Simulation summary

| formula | space group | case | theory | remark | net spin moment [μB per atom] |
|---|---|---|---|---|---|
| D019 Ni3In | - | pressure: 16 GPa | DFT (r2SCAN) | - | 0.20 |
| Ir5Co | Amm2 | spins 90° spiral | DFT (PBEsol) | - | 0.00 |
| LiMgFeO3 | Imm2 | +0.75% uniaxial strain along [001] | DFT (r2SCAN) | - | 0.00 |
| ScMnIr4 | F-43m | - | r²SCAN+rVV10 | not the ground state | 0.87 |